Simulation summary

non-crystalline InGaZnO4, O vacancy (charge +1; the missing O was bonded to 2 In, 1 Ga and 1 Zn; nearest metals Zn at 2.2 Å, In at 2.3 Å, In at 2.3 Å, Ga at 2.5 Å and Zn at 3.3 Å)
functional: DFT-HSE06
remark: not checked against measurements; a learned potential made the glass; the structure isn't a minimum in HSE06; it may ionize in a larger cell
ΔE vs. the mean of the q+1 and q−1 charge states (state q never stable if ΔE > 0): 0.40 eV